crystal	case	theory	remark	integrated spin magnetization in the atom's Voronoi volume [electrons]
diamond cubic elemental silicon	Re interstitial defect, charge -1, spin 1, about Td symmetry, nucleus: Si with 4 Si at 2.35 to 2.36 Å, 5.94 Å from the atom with the most spin, mean of 12 alike	DD-PBE0 on HSE06 geometries	sensitive to the k-mesh	0.013